At the DFT-r2SCAN level, Cu3Pd5Sn3 (Cm) shows a mean distance from Pd to its 12 nearest neighbours of 2.802 Å and a mean distance from Cu to its 12 nearest neighbours of 2.806 Å. According to rVV10, an atomically thin sheet of Ga3In3STe5 (Cm) (2 layers) (remark: doubtful) has an electron affinity of 4.3 eV. According to DFT-r2SCAN, Cd2Zn3HgS3Se3 (Cm) has a mean electron effective mass of 0.12 electron masses. According to HISS+SOC, the (001) surface of Hf2Ni2Zn3 (C2/m) (11.6 Å film) has a computed band gap of 0.0 eV.